Simulation summary

The (11-20) surface plane of ordered Cs0.5K0.5CdP (space group P-3m1, no. 164) (film thickness 4.4 Å) was studied in LDA, where its valence band maximum below the vacuum level equals 2.40 eV.
The (11-20) surface plane of ordered Cd0.6Hg0.4S0.4Te0.6 (space group R3m, no. 160) (film thickness 8.8 Å) was studied in r2SCAN+D3(BJ), where its valence band maximum below the vacuum level equals 5.53 eV.
A sheet of TiSn4S5Se5 was studied in r2SCAN+rVV10 (remark: doubtful), where its valence band maximum below the vacuum level equals 6.26 eV.
A film with its surfaces parallel to the (100) planes of Rb2NiSb2 (roughly 7 angstroms thick, using the ordered phase's crystallographic axes, outermost antimony atoms replaced by arsenic) was studied in HSE, where its valence band maximum below the vacuum level equals 2.45 eV.
Within HSE, a sheet of ScSbSeTe2 is found to have a valence band maximum below the vacuum level of 5.70 eV.
The (010) surface plane of RaAg2SnS4 (space group I222, no. 23) (film thickness 7.2 Å) was studied in HSE12s, where its valence band maximum below the vacuum level equals 6.58 eV.
The (101) surface of Zn2GeTe4 (space group I-42m) (16.0 Å film) was studied in HSE, where its valence band maximum below the vacuum level equals 5.69 eV.
Within HSEsol+SOC, the (100) surface of Ge2STe (space group P21/m) (17.3 Å film) is found to have a valence band maximum below the vacuum level of 4.75 eV.
Within MGGAC, the (110) surface of Ga2PBi (space group I-42d) (8.3 Å film) is found to have a valence band maximum below the vacuum level of 5.11 eV.
The (010) surface plane of ordered MgS0.2Se0.8 (space group Immm, no. 71) (film thickness 10.8 Å) was studied in HSE, where its valence band maximum below the vacuum level equals 5.76 eV.
A sheet of CuAsSe2 (space group Pnma) (2 layers) was studied in HSE06+D3(BJ), where its valence band maximum below the vacuum level equals 5.03 eV.
The (110) surface plane of Cs2Zn2STe2 (space group C2/m, no. 12) (film thickness 8.2 Å) was studied in HISS+SOC, where its valence band maximum below the vacuum level equals 4.41 eV.
An isolated sheet of ordered In0.75Ga0.25Se0.75S0.25 was studied in r²SCAN, where its valence band maximum below the vacuum level equals 6.28 eV.
Within WC, the (100) surface plane of In3PAs2 (space group Imm2, no. 44) (film thickness 4.3 Å) is found to have a valence band maximum below the vacuum level of 5.20 eV.
The (001) surface of AuSbS2 (space group P-1) (11.9 Å film) was studied in HSE, where its valence band maximum below the vacuum level equals 6.14 eV.
An isolated sheet of ordered ScOCl0.5Br0.5 (space group Pmm2, no. 25) (3 monolayers) was studied in r2SCAN+D3(BJ) (remark: doubtful), where its valence band maximum below the vacuum level equals 7.78 eV.
Within HSE, the (010) surface plane of double perovskite Sr2LuBiO6 (film thickness 11.9 Å) is found to have a valence band maximum below the vacuum level of 6.48 eV.
Within HSE, the (010) surface plane of CsK2Br3 (space group Immm, no. 71) (film thickness 6.9 Å) is found to have a valence band maximum below the vacuum level of 6.57 eV.
A neutral yttrium-site vacancy in a sheet of YSiTe3 (40-atom host supercell) was studied in HISS, where its valence band maximum below the vacuum level equals 6.04 eV.
An isolated sheet of ZrSnSe4 (space group Cmc2_1, no. 36) (2 monolayers) was studied in rVV10, where its valence band maximum below the vacuum level equals 5.07 eV.
Within GGA-PBEsol, the (10-11) surface plane of Ce2N2Se (space group P-3m1, no. 164) (film thickness 15.1 Å) is found to have a valence band maximum below the vacuum level of 2.77 eV.
Within r²SCAN, the (100) surface plane of Cs2OsCl5Br (space group I4mm, no. 107) (film thickness 3.6 Å) is found to have a valence band maximum below the vacuum level of 5.29 eV.
Within r²SCAN, a neutral iodine-site vacancy (next to 1 Mg and 2 V) in a sheet of MgVI4 (36-atom host supercell) is found to have a valence band maximum below the vacuum level of 4.28 eV.
The (010) surface of Ga2AlAsTe3 (space group Cm) (8.2 Å film) was studied in MS0, where its valence band maximum below the vacuum level equals 5.49 eV.
Within GGA-PBEsol, the (110) surface of ScInZnSe3 (space group Cmcm) (3.7 Å film) is found to have a valence band maximum below the vacuum level of 4.81 eV.
Within HSE, selenium at the chlorine position in a sheet of ordered In0.5Al0.5Cl3 (1 in every 24 substituted) (remark: doubtful) is found to have a valence band maximum below the vacuum level of 8.03 eV.
The (11-20) surface plane of KCuTe (space group P-6m2, no. 187) (film thickness 15.4 Å) was studied in LDA, where its valence band maximum below the vacuum level equals 3.88 eV.
Within rVV10, an isolated sheet of ordered Hf0.6Zr0.4S0.8Se1.2 (space group Cm, no. 8) (2 monolayers) is found to have a valence band maximum below the vacuum level of 5.89 eV.
Within HISS, the (010) surface plane of La2ZnPtO6 (space group P2_1/c, no. 14) (film thickness 8.6 Å) is found to have a valence band maximum below the vacuum level of 6.75 eV.
Within HSE, the (010) surface plane of ordered Hg0.4Zn0.6Se0.8Te0.2 (space group R3m, no. 160) (film thickness 6.3 Å) is found to have a valence band maximum below the vacuum level of 5.94 eV.
Within GGA-PBEsol, the (010) surface of Cs2SrZn2S4 (space group C2/m) (8.1 Å film) is found to have a valence band maximum below the vacuum level of 4.17 eV.
The (010) surface plane of La3ScO6 (space group Amm2, no. 38) (film thickness 18.7 Å) was studied in r²SCAN, where its valence band maximum below the vacuum level equals 4.90 eV.